At the HSE level, orthorhombic Cs₄Au₂AsP (Amm2) shows a computed band-gap energy of 1.5 eV.

According to r²SCAN, TiWCo4Ru2Al4 (Pmm2) has a D(E) averaged from about 0.4 eV below to about 0.4 eV above E_F of 0.364 states/eV per atom, a spin polarisation near the Fermi level of 49.86 %, a max. atomic spin moment m_s of 1.327 μ_B and an E_mix (ref. TiWRu₆Al₄ and TiWCo₆Al₄, both Pmmm) of 13.32 meV per atom.

At the r²SCAN level, a neutral Ga vacancy (site 3 of 4) in monoclinic HgGa₄As₄S (Cm) (30-atom supercell, referenced to the pure elements) shows a formation energy E_f of 3.8 eV.

According to HISS, neutral Sn on the Ge site in a sheet of Ge₂SnF₈ (periodic cell with 33 atoms) (remark: doubtful) has an E_vac − E_CBM of 2.5 eV.

At the GGA-PBEsol level, neutral Ga on the Y site in tetragonal YZn₆Ga₂ (P4/mmm) (periodic cell with 36 atoms) shows a D(E) averaged from about 0.4 eV below to about 0.4 eV above E_F of 0.270 states/eV per atom.

According to r²SCAN, Sn substituting for Al in Mo3Co3Al2 (R32) (1 in 8) has a unit cell dimension a of 6.991 Å, a c lattice constant of 7.610 Å, a mean dopant–neighbour distance over the 13 closest atoms of 2.809 Å and a relative change in volume per atom of 1.422 %.

According to r²SCAN, a neutral Mg vacancy in tetragonal MgY₂Ga₂ (P4/mbm) (periodic cell with 30 atoms) has a D(E) averaged from about 0.4 eV below to about 0.4 eV above E_F of 0.690 states/eV per atom.

According to LDA, neutral Si on the Ge site (4-fold site) in monoclinic GeSiC₃ (Cm) (30-atom supercell, referenced to the pure elements) (remark: doubtful: it includes the strain energy of another functional's geometry) has a formation energy E_f of -0.8 eV.

According to rVV10, In substituting for Sn (next to 6 S) in ZrSnS2Te2 (P3m1) (1 in 8) has a substitution energy E_sub of -0.3 eV.

According to GGA-PBEsol, Se substituting for S (site 2 of 2) in KHS (Pmc21) (1 in 8) has a unit cell dimension a of 8.487 Å, a b-axis lattice constant of 4.621 Å, a c lattice constant of 9.350 Å, an avg. dopant–NN distance of 1.487 Å and a relative change in volume per atom of 1.369 %.

According to GGA-PBEsol, monoclinic Ca₃Bi₃As₂PS₃ (Cm) has a volume of 25 Å3/atom.

At the PET-MAD-S 1.6 (machine-learned potential) level, rhombohedral Hf₂ZrVN₄ (R3m) (remark: without LO-TO splitting) shows an ω_max(Γ) of 590 cm-1.

At the HSE level, an Au-for-Al substitution in 2H delafossite silver aluminate (substitution level 1/8) shows a computed largest eigenvalue gap in the neighborhood of the Fermi level of 0.970 eV and a computed HOMO-LUMO gap of 0.000 eV. As measured, undoped AgAlO2 (orthorhombic β, Pna21) has a band gap of 2.95 eV.

At the SCAN+rVV10 level, monoclinic InAl₇N₈ (Pm) shows a computed largest eigenvalue gap in the neighborhood of the Fermi level of 3.116 eV and a computed HOMO-LUMO gap of 3.116 eV.

According to r²SCAN, Sn substituting for Ge in BaInGa2Ge (C2) (1 in 5) has a D(E) averaged from about 0.4 eV below to about 0.4 eV above E_F of 0.313 states/eV per atom.

According to r²SCAN, the rhombohedral CoCu₄(10-11) surface (R-3m) (8.6 Å thick layer) has a γ_surf of 1.9 J/m².

At the SOGGA level, the tetragonal Zr₂VSi₂(100) surface (P4/mbm) (6.6 Å thick layer) shows a net magnetization of 0.5 Bohr magnetons per atom.

According to LDA, the (010) surface of Rb2Pd3S4 (Fddd) (10.7 Å film) has a computed band-gap energy of 0.0 eV.

According to r2SCAN+rVV10, C substituting for S in Cu2ZnSnS4 (I-4) (1 in 16) (remark: doubtful: it includes the strain energy of another functional's geometry) has a substitution energy E_sub of 4.3 eV.

According to GGA-PBEsol, In substituting for B in CuBS2 (I-42d) (1 in 8) has a substitution energy E_sub of 0.8 eV.

According to AM05, tetragonal Nb₄VMn₅ (P4/mmm) has a D(E) averaged from about 0.2 eV below to about 0.2 eV above E_F of 0.381 states/eV per atom.

At the mBEEF level, neutral Sc on the In site in trigonal ScPd₂In₂ (P-3m1) (30-atom supercell, referenced to the pure elements) (remark: doubtful: it includes the strain energy of another functional's geometry) shows a formation energy E_f of -0.2 eV.

At the GGA-PBEsol level, a neutral Sc vacancy (12-fold site) in trigonal Sc₆PtTe₂ (P31m) (27-atom supercell, referenced to the pure elements) shows a formation energy E_f of 1.7 eV.

According to HSE, the tetragonal Mg₂TiAu₃(101) surface (P4/mmm) (12.1 Å thick layer) has a work function φ of 3.9 eV.